single Co adatom on Ru(0001) with Al in a quarter of its top layer | DFT (PBEsol) (remark: the added element's arrangement is assumed) | d_TS(ad–Ru), shortest, lowest-barrier hop 2.21 angstrom | adatom z coordinate at the saddle point of the easiest hop, with the clean surface's topmost atom at z = 0 1.56 angstrom | Bader charge at the transition state for the most favourable hop -0.25 e | Hirshfeld spin moment (absolute value) of the diffusing adatom at the top of the lowest hopping barrier 1.68 Bohr magnetons